{"compound": "(100)-oriented Al2CoMn2B2 surface", "space_group": "Cmmm", "system": "5.7 Å slab", "method": "DFT-HSE06", "remark": "doubtful: it includes the strain energy of another functional's geometry", "E_surf [J/m^2]": 1.64}
{"compound": "NiCu3", "space_group": "P4/mmm", "system": "(110) surface, 3.5 Å film", "method": "DFT-HSE06", "spin polarisation in the vicinity of the Fermi level [%]": -12.00, "largest local magnetic moment (spin contribution) [μB]": 0.882}
{"compound": "NiPt9Ta2", "space_group": "P4/mmm", "system": "neutral tantalum monovacancy, 24-atom cell, μi = μi(pure element)", "method": "SevenNet-0 (machine-learned potential)", "defect formation energy [eV]": 2.96}
{"compound": "Zn2Hg3Te5", "space_group": "Imm2", "method": "PET-OMAD-S (machine-learned potential)", "E_form [eV atom⁻¹]": -0.23}
{"compound": "CdBa2Se2F2", "space_group": "P-4m2", "system": "neutral barium self-interstitial, 28-atom cell, μi = μi(pure element)", "method": "r²SCAN+D3(BJ)", "defect formation energy [eV]": 0.17}
{"compound": "Ni12CoFe3", "space_group": "P4/mmm", "method": "DFT-r2SCAN", "E_form [eV atom⁻¹]": -0.09}
{"compound": "ScSi2NbO8", "space_group": "I-4", "system": "neutral F interstitial, 48-atom cell, from the pure elements", "method": "DFT-PBEsol", "defect formation energy [eV]": 1.79}
{"compound": "AlInSb2", "space_group": "Pm", "system": "neutral aluminum monovacancy (site 1 of 3), supercell of 48 atoms", "method": "DFT-HSE06", "calculated largest energy gap near the Fermi level [eV]": 0.918, "calculated electronic gap between occupied and empty levels [eV]": 0.000}
{"compound": "Sr2CaMg3", "system": "(110) film, about 9 Å thick (on the ordered crystal's own axes), with Ba for the outermost Ca", "method": "EV93", "N(E) within ~0.2 eV of EF [states/eV per atom]": 1.149}
{"compound": "(11-20)-oriented MoV6 surface", "space_group": "R-3", "system": "5.6 Å slab", "method": "DFT-PBEsol", "E_surf [J/m^2]": 3.22}
{"compound": "Zn4Ca5Ge", "space_group": "P4/mmm", "method": "DFT-r2SCAN", "calculated band gap [eV]": 0.00}
{"compound": "La5Si2Te", "space_group": "Fmmm", "system": "neutral lanthanum monovacancy (site 2 of 3), 32-atom cell, μi = μi(pure element)", "method": "DFT-r2SCAN", "remark": "doubtful: this method may have relaxed the cell to another structure than the given one", "defect formation energy [eV]": 1.54}
{"compound": "(10-10)-oriented Cu2Ti surface", "space_group": "P63/mmc", "system": "12.5 Å slab", "method": "EAM (force field)", "E_surf [J/m^2]": 1.64}
{"compound": "Co2BaN2", "system": "slab cut parallel to the (101) plane, ca. 8 Å thick, in the ordered crystal's own setting, outermost Co sites occupied by Cu", "method": "DFT-PBEsol", "N(E) within ~0.2 eV of EF [states/eV per atom]": 0.507, "spin polarisation in the vicinity of the Fermi level [%]": -24.96, "largest local magnetic moment (spin contribution) [μB]": 0.688}
{"compound": "CaUO4", "space_group": "R-3m", "system": "neutral uranium monovacancy, supercell of 24 atoms", "method": "DFT-PBEsol", "largest host-atom relaxation distance [angstrom]": 0.255}
{"compound": "(110)-oriented CuY5Te4 surface", "space_group": "I4/m", "system": "20.1 Å slab", "method": "DFT-HSE06", "remark": "doubtful: it includes the strain energy of another functional's geometry", "E_surf [J/m^2]": 0.53}
{"compound": "TaNb4Mo5", "space_group": "P4/mmm", "system": "(110) surface, 6.8 Å film", "method": "DFT-r2SCAN", "N(E) within ~0.2 eV of EF [states/eV per atom]": 1.113}
{"compound": "Y5Sc4Rh4", "space_group": "I4/m", "method": "DFT-r2SCAN", "calculated band gap [eV]": 0.00}
{"compound": "D022 Al3Ta", "system": "indium-on-aluminum substitution (site 2 of 2), substitution level 1/27", "method": "BLYP", "remark": "doubtful: it includes the strain energy of another functional's geometry", "energy of substitution [eV]": 1.40}
{"compound": "CuNiCoTi", "system": "slab cut parallel to the (110) plane, about 8 Å thick, with silver in place of the outermost copper", "method": "DFT-PBEsol", "net magnetization [Bohr magnetons per atom]": 0.08}
{"compound": "(10-11)-oriented YLaO3 surface", "space_group": "P6/mmm", "system": "12.1 Å slab", "method": "HSE12", "remark": "doubtful: it includes the strain energy of another functional's geometry", "E_surf [J/m^2]": 0.75}
{"compound": "Hf4TiSSe9", "space_group": "Cm", "system": "sheet, 1 layer", "method": "rVV10", "E_form [eV atom⁻¹]": -1.17}
{"compound": "(010)-oriented Pd2Se3 surface", "space_group": "Pbcn", "system": "13.0 Å slab", "method": "PET-OMAD-S (machine-learned potential)", "E_surf [J/m^2]": 0.67}
{"compound": "BiGaO3", "space_group": "Cm", "method": "HSE12", "calculated largest energy gap near the Fermi level [eV]": 3.681, "calculated electronic gap between occupied and empty levels [eV]": 3.681}